Simulation summary

With PBEsol, we obtain for CdPb4STe4 (space group No. 166) (under uniaxial strain of +3% in the [1-100] direction, other dimensions fixed) a lowest optical phonon at the zone centre (negative if imaginary) of 20.10 cm⁻¹.
With mBEEF, we obtain for Ba3GeO5 (space group No. 215) (remark: doubtful) a hole mass (harmonic mean over directions) of 1.156 m_e.
Calculations on AgRuZrMg (space group No. 99) (using the MgZrRuRh cell parameters) with HSE06 yield a density of states within about 0.2 eV of the Fermi level of 0.374 states/eV per atom and a mean Fermi velocity of 5.622 10⁵ m/s.
With PET-MAD-S 1.6+D3(BJ) (machine-learned potential), we obtain for Sc2H2IBr3 (space group No. 156) (remark: without LO-TO splitting) a highest zone-center phonon frequency of 998 cm-1.
With r²SCAN, we obtain for CuAu2SbSe4 (space group No. 121) (remark: without LO-TO splitting) a highest zone-center phonon frequency of 185 cm-1.
Calculations on Si4C3Ge (space group No. 25) (+2% (001) biaxial strain, out-of-plane dimension fixed) with r²SCAN (remark: doubtful) yield an energy relative to the unstrained cell of 11.43 meV/atom.
Calculations on Ga6N2SbAs3 (space group P1) with HSE06 yield a formation energy of -0.22 eV/atom.
Calculations on TaTlBa2O6 (space group No. 225) with HSE06 yield a volume of 14.9 Å³/atom.
With HSE06, we obtain for In3Al2P2As3 (space group R3m) (-1% biaxial strain in the (0001) plane) a lattice constant a of 4.094 Å, a lattice constant c of 51.11 Å, a density of 4.601 g/cm³, a mean distance to the nearest neighbour of 2.492 Å, a shortest distance from In to its first shell of neighbours of 2.528 Å and a longest distance from In to its first shell of neighbours of 2.626 Å.
Calculations on SrAgSi (space group P63/mmc) with r²SCAN yield a density of states within about 0.2 eV of the Fermi level of 0.794 states/eV per atom, a Drude plasma energy (mean over directions) of 4.688 eV, a Drude plasma energy (in the basal plane) of 5.675 eV, a Drude plasma energy (along c) of 1.229 eV, a resistivity times mean free path, ρλ (mean over directions) of 14.98 10⁻¹⁶ Ω m² and a resistivity times mean free path, ρλ (in the basal plane) of 10.69 10⁻¹⁶ Ω m².
With PBEsol, we obtain for ScGe (scandium monogermanide) (space group No. 63) (+4.5% [001]/[100] shear strain) (remark: without LO-TO splitting) a highest zone-center phonon frequency of 292 cm-1.
Calculations on AlInTe3 (space group No. 11) (+3.6% [010]/[001] shear strain) with HSE06+D3 yield a calculated band gap of 1.12 eV.
Calculations on AuCuPd2V6 (space group No. 38) (under uniaxial strain of -1% in the [001] direction) with PBEsol (remark: without LO-TO splitting) yield a highest zone-center phonon frequency of 318 cm-1.
With PBEsol, we obtain for Sn8S3SeTe4 (space group R-3m) a bulk modulus of 53 GPa.
Calculations on VGaFe2 (space group P4/mmm) with PBEsol yield a lowest optical phonon at the zone centre (negative if imaginary) of 147.7 cm⁻¹.
With CAM-B3LYP, we obtain for LiNa3Cs2P2 (space group No. 6) a highest zone-centre vibration of the computed cell of 317.2 cm⁻¹.
Calculations on Te2O2SeS (space group No. 6) with LDA yield a calculated band gap of 1.08 eV.
Calculations on Zr3SSe3Te2 (space group P3m1) with rev-vdW-DF2 yield a volume of 26.7 Å³/atom.
Calculations on Sc6Sn2C (space group Fm-3m) with PBEsol yield a bulk modulus of 82 GPa.
With PBEsol, we obtain for Al3InP3Sb (space group No. 38) a lowest optical phonon at the zone centre (negative if imaginary) of 13.65 cm⁻¹.
Calculations on In2Sc2S (space group No. 166) (under uniaxial strain of -1.5% in the [11-20] direction) with optPBE-vdW yield a calculated band gap of 0.00 eV.
Calculations on Zn3CdO4 (space group No. 160) with PBEsol yield a bulk modulus of 130 GPa.
In experiments on C (diamond, Fd-3m), the band gap is 5.47 eV (undoped). Calculations on rhombohedral graphite (carbon) (+1.12% [1-100]/[11-20] shear strain) with LDA yield a calculated band gap of 0.00 eV.
Calculations on Sn2AuCu2Ag (space group No. 107) with HSE06 (remark: without LO-TO splitting) yield a highest zone-center phonon frequency of 170 cm-1.
With PET-OMAD-S (machine-learned potential), we obtain for Al2CuTi (space group No. 123) a shear modulus (Hill average) of 65.23 GPa, a Young's modulus (Hill average) of 164.4 GPa, an elastic constant C11 of 180.3 GPa, an elastic constant C12 of 77.32 GPa, an elastic constant C13 of 85.31 GPa and an elastic constant C33 of 170.9 GPa.
Calculations on PtCuMnSc (space group No. 216) with rMS-RPBEl yield a density of states within about 0.2 eV of the Fermi level of 0.553 states/eV per atom, a mean Fermi velocity of 5.964 10⁵ m/s, a spin polarisation near the Fermi level of -9.17 % and a largest spin moment on one atom of 4.066 μB.
Calculations on In2BiSb (space group P4mm) with WC yield a calculated band gap of 0.00 eV.
With PBEsol, we obtain for Nb2HfSi6 (space group No. 21) a lowest optical phonon at the zone centre (negative if imaginary) of 107.7 cm⁻¹, an electron-phonon coupling constant λ of 0.236 and an electrons' mean free path at 300 K of 16.16 nm.
With MACE-MPA-0 (machine-learned potential), we obtain for MgGeAsP (space group I212121) a shear modulus (Hill average) of 21.76 GPa, a Young's modulus (Hill average) of 58.64 GPa, a highest zone-centre vibration of the computed cell of 338.6 cm⁻¹, an energy of mixing from MgGeP2 and MgGeAs2 in the I-42d structure of 5.624 meV/atom, a Poisson's ratio (Hill average) of 0.347 and a longitudinal speed of sound in a polycrystal of 5.129 km/s.
Calculations on Mo7V (space group No. 123) with HSE06 yield a bulk modulus of 281 GPa.
With r²SCAN, we obtain for Sc4Se5S (space group No. 6) (remark: doubtful) a mean electron effective mass of 0.86 m_e.
Calculations on Ni2Sc2Si (space group No. 71) (biaxially strained by -1.5% in the (001) plane) with HSE06 yield a density of states within about 0.2 eV of the Fermi level of 0.495 states/eV per atom, an energy relative to the unstrained cell of 5.933 meV/atom and a mean in-plane stress, positive in tension of -3.988 GPa.